DFT results

Ga4Zn3ScLa2 (C222), Sn atom occupying a Zn lattice site (4-fold site), 1 in 9 / HISS / density of states within about 0.4 eV of the Fermi level: 0.283 states/eV per atom
Si2Se, neutral vacancy on the Si sublattice (next to 4 Si) in a sheet, 24-atom cell / HSE06 (remark: doubtful) / electron affinity: 4.62 eV
Ni2CuGeO6 (R3) / r2SCAN (remark: doubtful) / density of states within about 0.4 eV of the Fermi level: 0.302 states/eV per atom / spin polarisation near the Fermi level: 99.51 % / largest spin moment on one atom: 1.431 μB
Mo17SrC18 (R3m) / HSE12 / density of states within about 0.4 eV of the Fermi level: 0.267 states/eV per atom
tI32-BaGe3, La atom occupying a Ba lattice site (12-fold site), 1 in 8 / r2SCAN / lattice constant a: 7.799 Å / lattice constant c: 12.72 Å / mean distance from the doped site to its 12 nearest neighbours: 3.346 Å / change in volume per atom: -1.095 %
Al6AsSb5 (100) (C2), 12.9 Å film / r2SCAN / ionization potential: 5.16 eV
Co3Se4O10Cl2 (C2/m) / MVS / largest spin moment on one atom: 2.733 μB
MoV2Se6 (P-1), Ta atom occupying a Mo lattice site, 1 in 4 / PET-OMAD-S (machine-learned potential) (remark: doubtful: it includes the strain energy of another functional's geometry) / substitution energy: -0.36 eV
RhTeCl (C2/m), sheet, 2 layers / TASK / electron affinity: 4.02 eV
Bi2S2Se (R-3m), freestanding sheet, 1 layer / PBEsol+D3(BJ) / electron affinity: 5.19 eV
HgCuO2 (010) (C2/m), 7.5 Å film / r2SCAN / density of states within about 0.2 eV of the Fermi level: 0.300 states/eV per atom / spin polarisation near the Fermi level: -94.83 % / largest spin moment on one atom: 0.569 μB
AgBO2 (I-42d), P atom occupying an O lattice site, 1 in 16 / r2SCAN / mean distance from the doped site to its 2 nearest neighbours: 2.229 Å / change in volume per atom: 7.223 %